1. In2Ge3O2 in P-421m, No. 113: r²SCAN volume 21.0 A^3/atom
2. B4CN4 in Cm, No. 8: r2SCAN+rVV10 volume 8.8 A^3/atom
3. MoZr3N5 in Cm, No. 8: r²SCAN volume 11.7 A^3/atom
4. La3Ca2Ge5 in Pnma, No. 62: r²SCAN volume 26.1 A^3/atom
5. ordered Sc0.25Ga0.75N in Cm, No. 8: r²SCAN volume 11.5 A^3/atom
6. AgSbTe3 in C2, No. 5: r2SCAN+rVV10 volume 30.1 A^3/atom
7. Mo2Ta2SiB6 in Cmmm, No. 65: r²SCAN volume 9.8 A^3/atom
8. CoPtGa2O6 in Pcca: r2SCAN+U volume 10.4 A^3/atom
9. GaBiO3 in R3c, No. 161: r²SCAN volume 12.1 A^3/atom
10. TiMn2O6 in Pc, No. 7: r²SCAN volume 9.5 A^3/atom
11. AgGaSnO2 in P1: r2SCAN+rVV10 volume 14.4 A^3/atom
12. WPtCl6 in P-1, No. 2: r2SCAN+rVV10 volume 23.4 A^3/atom
13. WSbO5 in P1, No. 1: r2SCAN+rVV10 volume 12.4 A^3/atom
14. BiVTa2 in P4/nmm, No. 129: r2SCAN+rVV10 volume 20.1 A^3/atom
15. Y2Ge in Amm2: r²SCAN volume 26.7 A^3/atom
16. ZnMo2O5 in P3m1: r²SCAN volume 11.0 A^3/atom
17. stannite copper magnesium tin sulfide: r2SCAN+rVV10 volume 20.4 A^3/atom
18. AlRhZrO5 in P21/c: r²SCAN volume 10.4 A^3/atom
19. molybdenum triselenide in P-1, No. 2, spin polarisation off: r2SCAN+rVV10 volume 20.8 A^3/atom
20. VSc3C4 in Immm, No. 71: r²SCAN volume 11.7 A^3/atom
21. Ni2ZnAs2 in R-3m: r2SCAN+rVV10 volume 15.6 A^3/atom
22. LiZn2FeTe4 in I-42m: r2SCAN+rVV10 volume 28.4 A^3/atom
23. Cu4(SO4)Te in P1: r2SCAN+rVV10 volume 13.7 A^3/atom
24. TiZr6ScB16 in P6/mmm, No. 191: r²SCAN volume 10.0 A^3/atom